Simulation summary

alpha-alumina, Re at the Al position (Re_Al), charge -1, spin 1/2, about C1 symmetry, nucleus: Al with 6 O at 1.81 to 1.98 Å, 3.47 Å from the atom with the most spin by HSE06 => ²⁷Al nuclear quadrupole coupling constant (NQCC) -4.25 MHz, quadrupole asymmetry parameter 0.52, Voronoi spin population of the atom 0.003 electrons, atomic s spin population ρs (PAW sphere) 0.001 electrons, p-projected spin magnetization within the atom's PAW sphere 0.001 electrons, d-orbital spin population in the atom's PAW sphere 0.001 electrons
wurtzite aluminum nitride (#186), Be-Ge pair (Be_Al–Ge_Al), charge +1, spin 1/2, about C1 symmetry, nucleus: Al with 4 N at 1.86 to 1.90 Å, 1.88 Å from the atom with the most spin by r2SCAN on HSE06 geometries => ²⁷Al nuclear quadrupole coupling constant (NQCC) -3.84 MHz, Voronoi spin population of the atom -0.002 electrons